Simulation summary

LiLu2AgO4 (space group #164) / r2SCAN+rVV10, without spin-orbit coupling, averaged at 300 K, over all directions / mean hole effective mass mh* 2.47 m_0
Li6MgTe4 (space group #137) / r2SCAN+rVV10, without spin-orbit coupling, averaged at 300 K, over all directions / mean hole effective mass mh* 0.98 m_0
Mg2ZnO3 (space group #63) / r2SCAN, averaged at 300 K, over all directions / mean hole effective mass mh* 0.86 m_0
SiC (space group #136) / r2SCAN, averaged at 300 K, over all directions / mean hole effective mass mh* 0.62 m_0 [observed: SiC (6H, P63mc): hole mass = 1 m_e (single overall value)]
BeSiO3 (space group #72) / r2SCAN, averaged at 300 K, over all directions / mean hole effective mass mh* 2.26 m_0